Within DFT (PBEsol), Ru₃Mo intermetallic (P4/mmm, tetragonal) (lattice parameters set to W₃Mo values) is found to have a DOS within ~0.2 eV of EF of 1.866 states/eV per atom, an elastic constant C11 of 273.5 GPa, an elastic constant C12 of 16.74 GPa, an elastic constant C13 of 256.7 GPa, an elastic constant C33 of 2.67 GPa and an elastic constant C44 of 113.7 GPa.

B19 WIr (Pmma, orthorhombic) (-0.75% equibiaxial strain in (001)) was studied in DFT (PBEsol), where its DOS within ~0.2 eV of EF equals 0.609 states/eV per atom, its average band velocity magnitude at EF equals 5.851 10⁵ m/s, its intraband plasma frequency ωp (isotropic average) equals 6.766 eV, its directionally averaged resistivity–mean free path product equals 7.234 10⁻¹⁶ Ω m², its strain energy equals 4.006 meV atom⁻¹ and its average in-plane stress (tensile positive) equals -5.862 GPa.